Calculated properties

An In atom (bonded to 6 O; 3.36 Å from the defect) at interstitial H (charge -1; as H on metal; nearest metals Zn at 1.6 Å, In at 1.8 Å, In at 3.4 Å, In at 3.4 Å and Zn at 3.4 Å) in a-InGaZnO4 cooled at a rate of 3 × 10¹² K/s was studied in r2SCAN (remark: not checked against measurements; a learned potential made the glass; usually not the lowest form at this charge; includes a lasting rearrangement of the glass; without the cell's charged background, about 0.2 eV higher per unit of positive charge; with the core hole its sign may differ), where its initial-state In 1s core-level binding energy shift relative to the In average in the defect-free film equals -0.20 eV and its initial-state contribution to the In 1s binding energy shift, referenced to the same atom with no defect present equals 0.04 eV. An In atom (bonded to 5 O; 3.38 Å from the defect) at interstitial H (charge +1; as a hydroxyl; nearest metals Ga at 2.2 Å, Ga at 2.5 Å, Ga at 2.7 Å, In at 2.8 Å and Ga at 3.3 Å) in amorphous oxide with a metal composition of In:Ga:Zn = 2:2:1 was studied in r2SCAN (remark: not checked against measurements; a learned potential made the glass; without the cell's charged background, about 0.2 eV higher per unit of positive charge; with the core hole its sign may differ), where its initial-state In 1s core-level binding energy shift relative to the In average in the defect-free film equals 0.27 eV and its initial-state contribution to the In 1s binding energy shift, referenced to the same atom with no defect present equals 0.16 eV. An In atom (bonded to 6 O; 3.22 Å from the defect) at an O vacancy holding two H (charge 0; as two H on metals; the missing O was bonded to 1 In and 2 Ga; nearest metals Ga at 1.8 Å, In at 2.1 Å, Ga at 2.5 Å, Zn at 3.3 Å and Ga at 3.4 Å) in amorphous oxide with a metal composition of In:Ga:Zn = 2:3:1 was studied in r2SCAN (remark: not checked against measurements; a learned potential made the glass; with the core hole its sign may differ), where its initial-state In 1s core-level binding energy shift relative to the In average in the defect-free film equals 0.00 eV and its initial-state contribution to the In 1s binding energy shift, referenced to the same atom with no defect present equals 0.04 eV. An In atom (neighbours O at 2.05, 2.10, 2.11, 2.11 and 2.18 Å; nearest metal In at 3.20 Å; 2.25 Å from the defect) at an O vacancy (charge +2; the missing O was bonded to 1 In and 2 Ga; nearest metals Ga at 2.0 Å, Ga at 2.1 Å, In at 2.2 Å, Ga at 3.2 Å and In at 3.2 Å) in amorphous In-Ga-O with In:Ga = 3:1 was studied in r2SCAN (remark: not checked against measurements; a learned potential made the glass; without the cell's charged background, about 0.2 eV higher per unit of positive charge; with the core hole its sign may differ), where its initial-state In 1s core-level binding energy shift relative to the In average in the defect-free film equals -0.17 eV and its initial-state contribution to the In 1s binding energy shift, referenced to the same atom with no defect present equals 0.35 eV. Within r2SCAN, an In atom (bonded to 4 O; to 5 O without the defect; 2.49 Å from the defect) at an O vacancy holding one H (charge +1; as H on metal; the missing O was bonded to 1 In, 1 Ga and 1 Zn; nearest metals Ga at 1.8 Å, Zn at 2.0 Å, In at 2.5 Å, Zn at 3.3 Å and In at 3.8 Å) in amorphous oxide with a metal composition of In:Ga:Zn = 5:1:6 (remark: not checked against measurements; a learned potential made the glass; without the cell's charged background, about 0.2 eV higher per unit of positive charge; with the core hole its sign may differ) is found to have an initial-state In 1s core-level binding energy shift relative to the In average in the defect-free film of -0.12 eV and an initial-state contribution to the In 1s binding energy shift, referenced to the same atom with no defect present of 0.15 eV. An In atom (bonded to 5 O; 2.81 Å from the defect) at an O vacancy holding one H (charge -1; as H on metal; the missing O was bonded to 3 In; nearest metals In at 1.9 Å, In at 2.0 Å, In at 2.4 Å, In at 2.7 Å and Zn at 4.0 Å) in amorphous In-Zn oxide (In:Zn = 5:1) was studied in r2SCAN (remark: not checked against measurements; a learned potential made the glass; the structure isn't a minimum in HSE06; it may ionize in a larger cell; metals trap two of the electrons, and in HSE06 such forms are almost never as stable as charge +1; without the cell's charged background, about 0.2 eV higher per unit of positive charge; with the core hole its sign may differ), where its initial-state In 1s core-level binding energy shift relative to the In average in the defect-free film equals -0.02 eV and its initial-state contribution to the In 1s binding energy shift, referenced to the same atom with no defect present equals -0.04 eV. Within r2SCAN, an In atom (with a share of the trapped electrons; neighbours O at 2.10, 2.22, 2.28 and 2.31 Å; nearest metal Ga at 2.90 Å; 1.8 Å from the defect) at an O vacancy (charge 0; the missing O was bonded to 3 In and 1 Ga; nearest metals Ga at 1.5 Å, In at 1.8 Å, In at 2.3 Å, In at 2.8 Å and In at 3.8 Å) in amorphous oxide with a metal composition of In:Ga:Zn = 4:1:1 (remark: not checked against measurements; a learned potential made the glass; with the core hole its sign may differ) is found to have an initial-state In 1s core-level binding energy shift relative to the In average in the defect-free film of 0.53 eV and an initial-state contribution to the In 1s binding energy shift, referenced to the same atom with no defect present of 0.27 eV. An In atom (with a share of the trapped electrons; neighbours O at 2.16, 2.24, 2.26 and 2.28 Å; nearest metal In at 2.76 Å; 5.26 Å from the defect) at interstitial H (charge -1; as a hydroxyl; nearest metals Zn at 2.5 Å, In at 2.6 Å, In at 2.6 Å, In at 3.0 Å and In at 3.3 Å) in amorphous oxide with a metal composition of In:Ga:Zn = 10:1:1 was studied in r2SCAN (remark: not checked against measurements; a learned potential made the glass; it may ionize in a larger cell; metals trap two of the electrons, and in HSE06 such forms are almost never as stable as charge +1; without the cell's charged background, about 0.2 eV higher per unit of positive charge; with the core hole its sign may differ), where its initial-state In 1s core-level binding energy shift relative to the In average in the defect-free film equals 0.38 eV and its initial-state contribution to the In 1s binding energy shift, referenced to the same atom with no defect present equals 0.00 eV. An In atom (bonded to 6 O; 3.88 Å from the defect) at an O vacancy holding one H (charge +1; as H on metal; the missing O was bonded to 1 Ga and 3 Zn; nearest metals Ga at 1.7 Å, Zn at 2.1 Å, Zn at 2.1 Å, Zn at 2.3 Å and Ga at 3.0 Å) in amorphous oxide with a metal composition of In:Ga:Zn = 1:3:2 was studied in r2SCAN (remark: not checked against measurements; a learned potential made the glass; without the cell's charged background, about 0.2 eV higher per unit of positive charge; with the core hole its sign may differ), where its initial-state In 1s core-level binding energy shift relative to the In average in the defect-free film equals -0.13 eV and its initial-state contribution to the In 1s binding energy shift, referenced to the same atom with no defect present equals 0.18 eV. Within r2SCAN, an In atom (bonded to 4 O; to 5 O without the defect; 3.92 Å from the defect) at an O vacancy (charge +2; the missing O was bonded to 2 In, 1 Ga and 1 Zn; nearest metals Zn at 1.8 Å, Ga at 2.5 Å, In at 2.6 Å, In at 2.7 Å and Zn at 3.5 Å) in amorphous oxide with a metal composition of In:Ga:Zn = 4:2:3 (remark: not checked against measurements; a learned potential made the glass; the structure isn't a minimum in HSE06; without the cell's charged background, about 0.2 eV higher per unit of positive charge; with the core hole its sign may differ) is found to have an initial-state In 1s core-level binding energy shift relative to the In average in the defect-free film of 0.40 eV and an initial-state contribution to the In 1s binding energy shift, referenced to the same atom with no defect present of 0.38 eV. An In atom (bonded to 5 O; 3.39 Å from the defect) at interstitial H (charge +1; as a hydroxyl; nearest metals Zn at 2.4 Å, In at 2.6 Å, Ga at 2.6 Å, In at 2.8 Å and In at 3.1 Å) in amorphous oxide with a metal composition of In:Ga:Zn = 5:1:3 was studied in r2SCAN (remark: not checked against measurements; a learned potential made the glass; without the cell's charged background, about 0.2 eV higher per unit of positive charge; with the core hole its sign may differ), where its initial-state In 1s core-level binding energy shift relative to the In average in the defect-free film equals 0.26 eV and its initial-state contribution to the In 1s binding energy shift, referenced to the same atom with no defect present equals 0.09 eV. Within r2SCAN, an In atom (with a share of the trapped electrons; neighbours O at 2.08, 2.14, 2.19 and 2.21 Å; nearest metal In at 2.93 Å; 2.53 Å from the defect) at interstitial H (charge -1; as a hydroxyl; nearest metals Ga at 2.3 Å, In at 2.5 Å, In at 2.7 Å, In at 2.7 Å and In at 2.9 Å) in amorphous In-Ga-O with In:Ga = 1:1 (remark: not checked against measurements; a learned potential made the glass; metals trap two of the electrons, and in HSE06 such forms are almost never as stable as charge +1; without the cell's charged background, about 0.2 eV higher per unit of positive charge; with the core hole its sign may differ) is found to have an initial-state In 1s core-level binding energy shift relative to the In average in the defect-free film of 0.13 eV and an initial-state contribution to the In 1s binding energy shift, referenced to the same atom with no defect present of -0.09 eV. An In atom (bonded to 5 O; 3.31 Å from the defect) at interstitial H (charge +1; as a hydroxyl; nearest metals Zn at 2.5 Å, Zn at 2.5 Å, In at 2.7 Å, In at 2.9 Å and Zn at 3.1 Å) in amorphous In-Zn-O with In:Zn = 1:2 was studied in r2SCAN (remark: not checked against measurements; a learned potential made the glass; includes a lasting rearrangement of the glass; without the cell's charged background, about 0.2 eV higher per unit of positive charge; with the core hole its sign may differ), where its initial-state In 1s core-level binding energy shift relative to the In average in the defect-free film equals 0.13 eV and its initial-state contribution to the In 1s binding energy shift, referenced to the same atom with no defect present equals 0.18 eV. Within r2SCAN, an In atom (bonded to 5 O; 3.55 Å from the defect) at an O vacancy holding one H (charge -1; as H on metal; the missing O was bonded to 1 In, 2 Ga and 1 Zn; nearest metals Ga at 1.8 Å, In at 2.0 Å, In at 2.2 Å, Zn at 2.5 Å and In at 3.2 Å) in amorphous In-Ga-Zn oxide (In:Ga:Zn = 1:2:1) (remark: not checked against measurements; a learned potential made the glass; the structure isn't a minimum in HSE06; metals trap two of the electrons, and in HSE06 such forms are almost never as stable as charge +1; without the cell's charged background, about 0.2 eV higher per unit of positive charge; with the core hole its sign may differ) is found to have an initial-state In 1s core-level binding energy shift relative to the In average in the defect-free film of -0.03 eV and an initial-state contribution to the In 1s binding energy shift, referenced to the same atom with no defect present of 0.03 eV. An In atom (bonded to 6 O; 2.53 Å from the defect) at an O vacancy holding two H (charge +2; as one H on metal and a hydroxyl; the missing O was bonded to 2 In and 1 Ga; nearest metals Ga at 1.8 Å, In at 2.2 Å, In at 2.4 Å, Ga at 3.4 Å and Zn at 3.5 Å) in amorphous oxide with a metal composition of In:Ga:Zn = 3:1:2 was studied in r2SCAN (remark: not checked against measurements; a learned potential made the glass; without the cell's charged background, about 0.2 eV higher per unit of positive charge; with the core hole its sign may differ), where its initial-state In 1s core-level binding energy shift relative to the In average in the defect-free film equals -0.19 eV and its initial-state contribution to the In 1s binding energy shift, referenced to the same atom with no defect present equals 0.18 eV. Within r2SCAN, an In atom (with a share of the trapped electrons; neighbours O at 2.16, 2.21 and 2.26 Å; nearest metal Zn at 2.74 Å; 2.02 Å from the defect) at an O vacancy (charge 0; the missing O was bonded to 3 In and 1 Zn; nearest metals Zn at 1.8 Å, In at 2.0 Å, In at 2.5 Å, In at 2.7 Å and Zn at 2.8 Å) in amorphous In-Zn-O with In:Zn = 1:1 (remark: not checked against measurements; a learned potential made the glass; with the core hole its sign may differ) is found to have an initial-state In 1s core-level binding energy shift relative to the In average in the defect-free film of 0.31 eV and an initial-state contribution to the In 1s binding energy shift, referenced to the same atom with no defect present of 0.20 eV.